[r2SCAN] NbP [I41md, tetragonal], structure type NbAs, shear plane (001), shear direction [110], other σ_ij = 0: lowest vibrational frequency of a small supercell strained 21% in shear (rigid translations removed, imaginary shown as negative) = 3.63 THz
[RPBE//rev-vdW-DF2] SiH2OH* → SiHOH* + H* on the Mo/Si-terminated (110) surface of tetragonal MoSi2: activation barrier relative to the adsorbed reactant = 0.78 eV
[optB88-vdW//rev-vdW-DF2] step from cyclo[C(O)CCH2CHCCCH2CH2]* and O* (initial state) to cyclo[C(O)CCHCHCCCH2CH2]* and OH* (final state) on the Ir(100) facet (remark: the same calculation in rev-vdW-DF2 missed its lab check): E_a relative to separately adsorbed reactants = 1.40 eV
[rev-vdW-DF2//r2SCAN+rVV10] pristine Pt(111) surface, reaction Pt(MeCp)Me3 → C9H15Pt* + H* (dissociative adsorption), slab model with a 1.07 nm² lateral cell (remark: not checked against measurements; a more strongly bound state lies off this path; its electronic state is in doubt): pre-reaction adsorption energy, negative when bound = -1.18 eV
[RPBE] diffusion of the interstitial O in bulk MnP-type NiSi (remark: not checked against measurements; some host atoms leave their sites in the lowest form): energy barrier for migration = 0.50 eV
[HSE06-D3//r2SCAN+rVV10] CF2 adsorbed on hydroxylated monoclinic ZrO2(-111), with 2.3 terminal OH, 2.3 bridging OH and 2.3 H2O per nm², molecular adsorption, coverage 0.75 nm⁻² (remark: not checked against measurements; at best metastable, as a reacted form is lower in r2SCAN+rVV10; a bond of the surface opens): adsorption energy E_ads (negative = exothermic) = -1.77 eV
[PBEsol] α-cristobalite SiO2(101) with 2.4 OSiMe3 and 2.4 OH per nm², band of the antisymmetric Si-C stretch of CH3 bonded to Si (mixed with the rock of CH3 bonded to Si; 3 modes per cell), 1.6 nm² cell (remark: not checked against measurements; one of several forms of this termination; less sure, as it couples to atoms that were held; rough, from few k-points): sum of the two in-plane components of the infrared intensity per cell = 58 km/mol
[HSE06] zinc-blende GaP [F-43m], Mg on Ga's site next to Zn on Ga's site, charge -1, spin 1/2, about Cs symmetry, nucleus: P with 2 Ga at 2.32 Å, 1 Zn at 2.36 Å and 1 Mg at 2.52 Å, with the most spin (remark: probably depends on the cell's size; the isotropic part lacks core polarization): ³¹P isotropic hyperfine interaction a_iso = 61.0 MHz, ³¹P dipolar HFC A_dip (A∥ = A_iso + 2A_dip) = 117 MHz